Q: What does DFT-PBEsol give for the band of the N-H stretch of NH bonded to C and Hf (one mode per cell) at the reacting site after the step O-HfCl3* + MeNH2 → O-HfCl2(NHMe)* + HCl (earlier: HfCl4 binds at O-H and loses Cl as HCl) on alpha-cristobalite SiO₂ (101) surface carrying 4.9 × 10¹⁴ single silanols/cm² (1.6 nm² surface cell) (remark: such values missed their lab check in r2SCAN+rVV10; another conformer than in r2SCAN+rVV10; the product may have lower forms)?
A: The harmonic wavenumber is 3366 cm-1.